Calculated properties

An In atom (bonded to 6 O; 4.00 Å from the defect) at interstitial H (charge -1; as H on metal; nearest metals Zn at 1.8 Å, In at 1.8 Å, In at 2.6 Å, In at 3.2 Å and Ga at 3.3 Å) in amorphous InGaZnO₄ was studied in LAK on r2SCAN geometries (remark: such values missed their lab check, which had only other elements; a learned potential made the glass; usually not the lowest form at this charge; includes a lasting rearrangement of the glass), where its ¹¹⁵In nuclear quadrupole coupling constant (C_Q) equals -192 MHz.